r2SCAN run on Sr3Sc4O9 [No. 146], Cd(Sc) (site 2 of 4), 1 in 8 finished: cell length a = 5.702 Å, c-axis lattice parameter = 23.73 Å, mean distance between the dopant and its 6 nearest neighbours = 2.305 Å, per-atom volume change ΔV/V_0 = 1.651 %